First-principles data

(100)-oriented Ni2AlBi surface (Pmn21), d_slab = 5.9 Å by DFT-LDA -> surface energy 1.33 J/m2